orthorhombic ordered Cd0.5Zn0.5Se0.75Te0.25 (Pmm2, #25), P_Se (site 2 of 2), 1 in 12 | PBE | computed widest gap near the Fermi level: 0.522 eV | computed gap between filled and empty levels: 0.000 eV
w-AlN, (10-10) facet, 10.8 Å film | PBE+D3(BJ) | electron affinity: 2.96 eV [expt.: AlN (wurtzite, P63mc): electron affinity = 1.9 eV (298 K)]
awaruite (Ni3Fe), (111) facet, 6.0 Å film | LDA | density of states within about 0.2 eV of the Fermi level: 1.027 states/eV per atom | largest spin moment on one atom: 2.848 μB
rhombohedral HfSSe (R3m, #160), P_Se (site 2 of 2), 1 in 8 | MACE-MPA-0 (machine-learned potential) | substitution energy: 1.86 eV
osbornite (TiN), (110) facet, 5.9 Å film | PBEsol | work function: 3.36 eV [expt.: TiN (Fm-3m): work function = 4.7 eV]
tetragonal PtCuAl4 (I422, #97), Cu_Al^0, 24-atom cell, from the pure elements | r2SCAN | defect formation energy: 0.72 eV
orthorhombic ZrTi2N3 (Immm, #71), (010) facet, 6.6 Å film | PBE | surface energy: 1.23 J/m²
Mg2SnSiN4 (I-4), (100) surface, 9.5 Å film | PBE (remark: doubtful: the gap is so narrow that the bands may be crossed or inverted) | computed band gap: 0.02 eV